Calculated properties

With DFT-r2SCAN, we obtain for a Pb3Sn(001) slab (P-4m2) a work function of 3.97 eV.

With DFT-r2SCAN, we obtain for a TlFe2Cl6(10-12) slab (P-31m) a work function of 5.88 eV.